Crystal & Symmetry & Case & Theory & Remark & Result \\
\hline
RuRhTe$_{4}$ (ruthenium rhodium telluride) & P2$_{1}$/c & neutral tellurium vacancy (next to 2 Rh, 1 Ru and 1 Te), 24 atoms/cell & PBEsol & - & density of states within about 0.4 eV of the Fermi level 0.376 states/eV per atom \\
Ti3PtSe6 & R-3 & - & TM & doubtful: the average over energy may be far from the value at the Fermi level itself, and can even change the other way & density of states within about 0.4 eV of the Fermi level 0.536 states/eV per atom \\
Ru-Pd-Ga compound Ru$_{5}$PdGa$_{6}$ & C2/m & substitutional cadmium on the gallium site (next to 6 Ga, 1 Pd and 7 Ru), 1 in every 12 substituted & HSE06 & - & density of states within about 0.4 eV of the Fermi level 0.389 states/eV per atom \\
Nb$_{4}$V$_{2}$CN$_{5}$ & P3m1 & substitutional sulfur on the nitrogen site (site 4 of 5), 1 in every 20 substituted & HSE06 & - & density of states within about 0.4 eV of the Fermi level 0.234 states/eV per atom \\
Y$_{6}$In$_{2}$NO & Fm$\bar{3}$m & neutral yttrium vacancy, 40 atoms/cell & LDA & - & density of states within about 0.4 eV of the Fermi level 0.485 states/eV per atom \\
Au5Cu6Zn & Immm & Hg substituting for Au (site 2 of 3), 1 in 15 & LDA & - & density of states within about 0.4 eV of the Fermi level 0.281 states/eV per atom \\
Mg6Pt5Au & P2/m & neutral N interstitial, 24-atom cell & MS-B86bl & - & density of states within about 0.4 eV of the Fermi level 0.236 states/eV per atom \\
FeB-type titanium monoboride & - & substitutional gallium on the boron site, doped with 12.5% gallium & LDA & - & density of states within about 0.4 eV of the Fermi level 0.542 states/eV per atom \\
Mg-Y-Rh compound MgY$_{3}$Rh$_{8}$ & Cm & neutral yttrium vacancy (next to 3 Mg, 12 Rh and 1 Y), 36 atoms/cell & N12 & - & density of states within about 0.4 eV of the Fermi level 0.881 states/eV per atom \\
Ca-Pt-Pd-Ga compound Ca$_{2}$PtPd$_{3}$Ga$_{4}$ & C222 & substitutional zinc on the gallium site (site 2 of 3), 1 in every 12 substituted & GAM & - & density of states within about 0.4 eV of the Fermi level 0.465 states/eV per atom \\
Ti-Pt-Sn compound TiPt$_{6}$Sn & P4/mmm & neutral titanium vacancy, 32 atoms/cell & HSE06 & - & density of states within about 0.4 eV of the Fermi level 0.423 states/eV per atom \\
Ag$_{2}$ZnGeTe$_{4}$ & I$\bar{4}$2m & neutral zinc vacancy, 32 atoms/cell & r²SCAN+SOC & - & density of states within about 0.4 eV of the Fermi level 0.347 states/eV per atom \\
Y-Co-Cu compound YCo$_{3}$Cu$_{2}$ & P6/mmm & neutral yttrium vacancy, 36 atoms/cell & BEEF-vdW & - & density of states within about 0.4 eV of the Fermi level 0.904 states/eV per atom; spin polarisation near the Fermi level -57.57 %; net spin moment of the cell 23.63 μB; largest spin moment on one atom 1.501 μB \\
ZrRhAl5 & P4/mmm & neutral Rh interstitial, 28-atom cell & HSE03 & - & density of states within about 0.4 eV of the Fermi level 0.245 states/eV per atom \\
Zr$_{6}$FeAs$_{2}$ (zirconium iron arsenide) & P31m & substitutional gallium on the arsenic site, 1 in every 6 substituted & mBEEF & - & density of states within about 0.4 eV of the Fermi level 0.960 states/eV per atom \\
HfZrRuSi$_{2}$ (hafnium zirconium ruthenium silicide) & C2/m & - & TPSS & - & density of states within about 0.4 eV of the Fermi level 0.496 states/eV per atom \\
Ta$_{3}$W$_{3}$C$_{2}$N$_{4}$ & P3m1 & neutral carbon vacancy (next to 6 W), 48 atoms/cell & PBEsol & - & density of states within about 0.4 eV of the Fermi level 0.231 states/eV per atom \\
MgTi$_{2}$Ir$_{2}$Co$_{2}$Al & P$\bar{4}$m2 & substitutional cadmium on the aluminum site, 1 in every 4 substituted & PBEsol & - & density of states within about 0.4 eV of the Fermi level 0.454 states/eV per atom; spin polarisation near the Fermi level 32.04 %; net spin moment of the cell 2.924 μB; largest spin moment on one atom 0.472 μB \\
TaVB$_{3}$ (tantalum vanadium boride) & Cmcm & neutral boron-on-vanadium antisite, 50 atoms/cell & MS-PBEl & - & density of states within about 0.4 eV of the Fermi level 0.301 states/eV per atom \\
Cu$_{3}$AsSe$_{4}$ & I$\bar{4}$2m & substitutional iridium on the copper site (site 2 of 2), 1 in every 12 substituted & PBEsol & - & density of states within about 0.4 eV of the Fermi level 0.406 states/eV per atom \\
PdAl & P213 & Ga substituting for Al, 1 in 16 & HSEsol & - & density of states within about 0.4 eV of the Fermi level 0.232 states/eV per atom \\
Ag-Al compound Ag$_{5}$Al$_{4}$ & I4/mmm & neutral aluminum vacancy, 27 atoms/cell & r²SCAN+D3(BJ) & - & density of states within about 0.4 eV of the Fermi level 0.288 states/eV per atom \\
americium(III) oxychloride & P4/nmm & - & LDA+U & doubtful & density of states within about 0.4 eV of the Fermi level 0.002 states/eV per atom \\
LaZnIn & C2/m & - & r2SCAN & - & density of states within about 0.4 eV of the Fermi level 0.578 states/eV per atom; shear modulus (Hill average) 37.00 GPa; Young's modulus (Hill average) 90.59 GPa; Poisson's ratio (Hill average) 0.224; longitudinal speed of sound in a polycrystal 3.872 km/s; transverse speed of sound in a polycrystal 2.308 km/s \\